rhombohedral Al2Fe4NbTa [R-3m, #166], (11-20) slab, slab thickness = 4.2 Å; PBEsol (remark: doubtful); work function 4.6 eV
ScAlIn2O6 [R3]; PBEsol; density 5.876 g/cm3; mean nearest-neighbour distance 1.985 angstrom; lattice parameter a 5.275 angstrom; lattice constant c 13.99 angstrom; average distance from Al to its 6 nearest neighbors 1.944 angstrom; average distance from In to its 6 nearest neighbors 2.200 angstrom
rhombohedral bismuth telluride (Bi2Te3) [R-3m, #166]; HSE06; calculated electronic band gap 0.6 eV; vs expt.: band gap = 0.13 eV (tetradymite-type, 300 K)
monoclinic Al2B3P5 [Cm, #8]; PBE; lattice parameter a 5.990 angstrom; b 3.459 angstrom; lattice constant c 14.78 angstrom